{"formula": "sapphire (Al2O3)", "case": "Pd_Al, -1 charge state, S = 1, near-C3 symmetry", "xc": "DD-PBE0 on HSE06 geometries", "net spin on all the Al atoms [electrons]": 0.00, "net spin on all the O atoms [electrons]": 0.58, "net spin on all the Pd atoms [electrons]": 1.43}
{"formula": "CH3 ligand loss (Al(Me-amd)(CH3)* → Al(Me-amd)* + CH3*) on RuAl(110) with mixed Al/Ru termination", "case": "Me-amd: N,N'-dimethylacetamidinate", "xc": "r2SCAN+rVV10//rev-vdW-DF2", "remark": "the same calculation in rev-vdW-DF2 missed its lab check; the slab's lower magnetic state isn't used", "activation barrier from the adsorbed reactant [eV]": 0.09}
{"formula": "In-Ga-Zn oxide (amorphous, 1:3:6 metal atomic ratio)", "case": "Zn atom (bonded to 4 O; 3.98 Å from the defect) at an O vacancy holding one H (charge -1; as H on metal; the missing O was bonded to 1 Ga and 3 Zn; nearest metals Zn at 1.9 Å, Zn at 2.0 Å, Ga at 2.1 Å, Zn at 2.7 Å and Ga at 2.8 Å)", "xc": "HSE06 on r2SCAN geometries", "remark": "such values missed their lab check; a learned potential made the glass; metals trap two of the electrons, and in HSE06 such forms are almost never as stable as charge +1", "quadrupole coupling C_Q of ⁶⁷Zn [MHz]": -15.7}
{"formula": "rhombohedral LaAlO3", "sg": "R-3c", "case": "Sr on La's site next to a vacancy of O, charge +1, atom: Al with 5 O at 1.77 to 1.87 Å, 2.1 Å from the defect", "xc": "r2SCAN ΔSCF", "remark": "such values missed their lab check, which had only other elements", "core-level Al 2p binding-energy shift (relative to the perfect crystal) [eV]": 0.18, "initial-state part of the Al 2p shift (relative to the perfect crystal) [eV]": 0.19, "final-state (screening) part of the Al 2p shift (relative to the perfect crystal) [eV]": -0.01}
{"formula": "grain-boundary diffusion of W in the bcc Mo Σ13 (431)[-111] symmetric tilt boundary", "xc": "PBEsol", "remark": "the same calculation in r2SCAN missed its lab check", "migration barrier of the pair of substitutional W and a vacancy on Mo sites (along [-111]) [eV]": 1.14, "migration barrier of the pair of substitutional W and a vacancy on Mo sites (along [2-57]) [eV]": 1.14, "migration barrier of the W interstitial or interstitialcy (along [-111]) [eV]": 1.33, "migration barrier of the W interstitial or interstitialcy (along [2-57]) [eV]": 1.33}
{"formula": "aqueous oxidation of the Si-Si bond of Si(NH2)3-SiH3 (a cluster model of silicon-rich nitride) by H2O2", "case": "extra explicit H2O: 3, etchant: 1 mol/L, reaction type: multistep oxidation", "xc": "ωB97M-V/SMD//B3LYP-D4", "remark": "this method missed its lab check; the change with temperature is unreliable", "Gibbs energy barrier at 80 °C (largest rise from the reactants or any minimum reached first) [kJ/mol]": 58.8, "log10 of the Eyring rate per bond in s⁻¹ (80 °C, 1 mol/L of etchant)": 4.2}
{"formula": "rutile GeO2", "case": "Co_Ge, charge -1, atom: O with 2 Ge at 1.85 to 1.86 Å and 1 Co at 1.89 Å, 1.9 Å from the defect", "xc": "r2SCAN", "Bader charge of O (ground state) [e]": -1.21, "change in the Bader charge of O (from the perfect crystal) [e]": 0.08}
{"formula": "zinc-blende GaAs", "sg": "F-43m", "case": "Ir on Ga's site, charge +2, atom: As with 1 Ir at 2.37 Å and 3 Ga at 2.52 Å, 2.4 Å from the defect", "xc": "HSE06 ΔSCF on r2SCAN geometries", "remark": "such values missed their lab check; one k-point can split like atoms by about 0.3 eV", "core-level As 3d binding-energy shift (relative to the perfect crystal) [eV]": 0.82}
{"formula": "clean (110) surface of tungsten", "case": "O atom (in ClOW; bonded to W, and to W of the surface) of reacted WOCl4 (split into ClOW (on W) and 3 × Cl (on W)), at a coverage of 0.88/nm²", "xc": "RPBE ΔSCF on r2SCAN+rVV10 geometries", "remark": "its lab check passed, but had no case like this; other products may be lower", "core-level O 1s binding energy (from the Fermi level, calibrated to one measured line) [eV]": 530.10}
{"formula": "2H-WSe2", "sg": "P63/mmc", "case": "Nb_W–O_Se center, 2H polytype, at the measured lattice, charge -1, atom: W with 1 O at 2.06 Å and 5 Se at 2.52 to 2.54 Å, 2.1 Å from the defect", "xc": "PBEsol ΔSCF on r2SCAN geometries", "remark": "such values missed their lab check, which had only other elements", "core-level W 4f binding-energy shift (relative to the perfect crystal) [eV]": -0.15}
{"formula": "ZnO:S (P6₃mc) with [S] = 5.9×10²⁰ cm⁻³ (1.39% of O sites)", "case": "non-SOC calculation, ordered array of neutral impurities, host at its undoped r2SCAN lattice constants", "xc": "TASK on r2SCAN geometries", "remark": "not checked against measurements", "dopant scattering potential for electrons (rms matrix element times cell volume, between states 0.40 Å⁻¹ apart and 0.54 eV from the band edge) [eV Å³]": 57}
{"formula": "zircon-type HfSiO4", "case": "Sc_Hf, charge 0, spin 1/2, about C1 symmetry, nucleus: O with 1 Si at 1.59 Å, 1 Hf at 2.16 Å and 1 Sc at 2.31 Å, 2.52 Å from the atom with the most spin", "xc": "HSE06", "remark": "a lower, rearranged state exists", "isotropic ¹⁷O hyperfine coupling a [MHz]": -6.20, "axial ¹⁷O hyperfine coupling b (A∥ = a + 2b) [MHz]": -10.5, "quadrupole coupling eQVzz/h of ¹⁷O [MHz]": 3.44, "field-gradient asymmetry η": 0.87, "net spin on the atom (in its Voronoi cell) [electrons]": 0.059, "net s spin on the atom (in its PAW sphere) [electrons]": 0.001}
{"formula": "polar orthorhombic (Pca21) ZrO2 with Si on 3.12% of the cation sites and Sn on 3.12% of the cation sites", "case": "cell relaxed to zero stress, single Zr30SiSnO64 SQS, lowest-energy polarization inversion path found with no imposed uniformity, 32 f.u.", "xc": "r2SCAN+rVV10", "volume per cation site (at the transition state) [Å³]": 33.96, "calculated band gap (at the transition state) [eV]": 4.28}
{"formula": "amorphous In-Zn oxide (In:Zn = 1:2)", "case": "In atom (bonded to 4 O and 1 H; to 5 O without the defect; 1.84 Å from the defect) at an O vacancy holding two H (charge 0; as two H on metals; the missing O was bonded to 2 In and 1 Zn; nearest metals Zn at 1.8 Å, In at 1.9 Å, In at 2.4 Å, In at 3.1 Å and Zn at 3.6 Å)", "xc": "HSE06 on r2SCAN geometries", "remark": "such values missed their lab check, which had only other elements; a learned potential made the glass", "quadrupole coupling C_Q of ¹¹⁵In [MHz]": -208}
{"formula": "amorphous indium-gallium oxide (3:1 In:Ga)", "case": "In atom (bonded to 6 O at 2.07 to 2.39 Å), melt-quench model no. 8, without defects", "xc": "HSE06 on r2SCAN geometries", "remark": "such values missed their lab check, which had only other elements; a learned potential made the glass", "quadrupole coupling C_Q of ¹¹⁵In [MHz]": 293}
{"formula": "amorphous HfO2 with 6.7 F per nm²", "case": "F atom (bonded to Cl; F-Cl 1.65 Å) of intact adsorbed ClF3, coverage 0.84 per nm²", "xc": "r2SCAN on r2SCAN+rVV10 geometries", "remark": "one small patch, and a learned potential made the glass; the surface is metastable, as it has a lower form; partly dissociated, with a bond stretched by over 18%; at best metastable, as a reacted form is lower; less sure, as electrons probably drifted into a level that the hole pulls down", "Bader charge of F (with the core hole, counting its charge) [e]": 0.12, "adsorbate's gain of Bader electrons with the core hole (which overstates the charge transfer)": 0.29}
{"formula": "fluorinated bixbyite Y2O3(111) with 3.1 F/nm²", "case": "ligand transfer F* + TiCl4 → Cl* + TiFCl3, which hands Cl to a top Y atom (originally bonded to 3 O and 3 F), 1.94 nm^2 surface supercell", "xc": "HSE06-D3(BJ)//r2SCAN+rVV10", "remark": "r2SCAN+rVV10 missed its lab check on barriers; the products lie above the transition state; the reagent may bind far more strongly at the surface's O; the saddle covers only part of the step", "activation barrier (from the adsorbed state) [eV]": 1.09}
{"formula": "Ag at the Mo/TiN coincidence phase boundary, (110) plane of Mo against the N-terminated (111) plane of TiN", "case": "0.98 nm² of interface per solute atom, surface cell ratio 14:13, relative rotation 0.8°, residual TiN strain 0.2% / -2.7%", "xc": "r2SCAN", "remark": "not checked against measurements; an idealized interface, with no sites tried inside the TiN; the fracture surfaces are metastable", "free-surface segregation energy from a substitutional site in bulk Mo (negative if bound) (solute on the Mo fracture surface) [eV]": -2.38}
{"formula": "monoclinic ZrO2", "sg": "P21/c", "case": "Sc_Zr–Y_Zr center, charge -1, spin 1/2, about C1 symmetry, nucleus: O with 1 Sc at 2.15 Å, 1 Zr at 2.18 Å and 1 Y at 2.36 Å, with the most spin", "xc": "PBEsol on HSE06 geometries", "remark": "this charge is never the stable one", "isotropic ¹⁷O hyperfine coupling a [MHz]": -18.8, "axial ¹⁷O hyperfine coupling b (A∥ = a + 2b) [MHz]": -80.8, "quadrupole coupling eQVzz/h of ¹⁷O [MHz]": -9.61, "net spin on the atom (in its Voronoi cell) [electrons]": 0.564}
{"formula": "GaAlAs2 (space group P-4m2) in which Mg replaces 3.12% of the Ga atoms (3.4×10²⁰ cm⁻³)", "case": "non-SOC calculation, ordered alloy host at its undoped r2SCAN lattice constants, periodic neutral impurity array", "xc": "TASK on r2SCAN geometries", "remark": "the same calculation in HSE06 missed its lab check", "optical effective mass along c (undoped host with as many holes in rigid bands) [m_e]": 0.460, "optical effective mass perpendicular to c (undoped host with as many holes in rigid bands) [m_e]": 0.466}
{"formula": "decomposition of surface-bound CH3OH to surface-bound CH3O and H on Rh(211) with 2.8 coadsorbed CH2CHCH2 per nm²", "case": "cell cross-section 1.07 nm^2", "xc": "r2SCAN+rVV10//rev-vdW-DF2", "remark": "the same calculation in rev-vdW-DF2 missed its lab check on clean surfaces' barriers; any barrier to entering the layer is left out; the slab's lower magnetic state isn't used", "energy of the transition state relative to the gas-phase reactant [eV]": -0.06}
{"formula": "Si-Si scission by HF2⁻(aq) (Si model cluster: Si(SiH3)(OH)2-SiH3)", "case": "explicit solvation by 4 further H2O, 1 mol dm⁻³ etchant, by an associative mechanism", "xc": "PBE0-D3(BJ)/SMD//B3LYP-D4", "remark": "this method missed its lab check; the change with temperature is unreliable", "log10 of the Eyring rate per bond in s⁻¹ (80 °C, 1 mol/L of etchant)": 4.1}
{"formula": "Si2N2O (amorphous)", "case": "reaction Si-N + HCl → Si-Cl + H-N of one molecule with one Si-N bond, at one 1.73 Å bond picked for a low transition state, with the attacked Si bonded to 1 O and 3 N, and the leaving N to 3 Si at angles of 93° and 156° to the bond, in the product", "xc": "r2SCAN+rVV10", "remark": "a learned potential made the glass; the attacked bond doesn't fully break", "distance from the attacked Si to the leaving N [Å]": 1.94, "distance from the attacked Si to the molecule's Cl [Å]": 2.13, "distance from the molecule's Cl to the transferred H [Å]": 3.69, "distance from the leaving N to the transferred H [Å]": 1.03}
{"formula": "CH2CH* + O* → CH2C* + OH* on Ir(100)", "xc": "RPBE//rev-vdW-DF2", "activation barrier from the separately adsorbed reactants [eV]": 0.75}